Q: What does r2SCAN with semicore states give for a Zn atom (bonded to 4 O at 1.89 to 2.09 Å) in gallium zinc oxide (amorphous, 1 Ga per 2 Zn) (no defects, quench #4) (remark: such values missed their lab check; a learned potential made the glass)?
A: The ⁶⁷Zn quadrupole coupling C_Q (eQV_zz/h) is 25.2 MHz.